Simulation summary

WScErO6 (P312); PET-OMat, Reuss's bound at 300 K (on a structure that the potential relaxed and DFT didn't); bulk modulus in the Reuss approximation at 300 K computed with a machine-learned force field: 137 GPa